Simulation summary

With r2SCAN with HSE06 band edges, we obtain for interstitial Tm (Tm$_{\mathrm{i}}$) in Tm$_6$UO$_{12}$ (R$\bar{3}$, no. 148) (growth conditions giving the lowest defect formation energy) (remark: further charges may be stable) a formation energy (charge +3, Fermi level at VBM) of -4.31 eV and a formation energy (charge +2, Fermi level at VBM) of -2.21 eV.